Calculated properties

Crystal & Space group & Theory & Remark & Result \\
\hline
Sr2PrInTe5 & Cmc21 & r2SCAN+rVV10 & - & mh* along the lightest direction 0.57 m_e; hole effective mass in the heaviest direction 4.05 m_e; DOS effective mass md* for holes 1.90 m_e; VB1–VB2 splitting at the VBM 0.03 eV; smallest energy separation to the next band among states near the valence band maximum 0.00 eV; splitting between the spin-up and spin-down valence band maxima 0.00 eV \\
SbCl3F2 & I-4 & r2SCAN+D4 & or more & mh* along the lightest direction 50.00 m_e; hole effective mass in the heaviest direction 50 m_e \\